Computed values

compound	symmetry	case	functional	Bader charge on a single Hf atom at 2.9 Å from the defect centre [e]	Bader charge on a single O atom at 2.9 Å from the defect centre [e]	Bader charge on a single Hf atom at 3.2 Å from the defect centre [e]	Bader charge on a single O atom at 3.3 Å from the defect centre [e]	Bader charge on a single O atom at 3.4 Å from the defect centre [e]	Bader charge on a single O atom at 3.6 Å from the defect centre [e]
monoclinic HfO₂	P2₁/c, no. 14	La–H defect pair (La_Hf–Hᵢ), charge state 0	r2SCAN	2.65	-1.29	2.64	-1.36	-1.34	-1.35